Simulation summary

Cd8ZnBeS4Te6 in Pm, #6; DFT-PBEsol; E_mix (ref. BeCd4S2Te3 and ZnCd4S2Te3, both R3m) -1.332 meV atom⁻¹